We ran r2SCAN+SOC on YTe [P4/nmm, No. 129] and found that its N(E) within ~0.2 eV of E$_{F}$ is 0.486 states/eV per atom and its average Fermi velocity is 5.581 10⁵ m/s.

We ran HSE on W$_{2}$B$_{3}$ [Imm2, No. 44] and found that its N(E) within ~0.2 eV of E$_{F}$ is 0.213 states/eV per atom.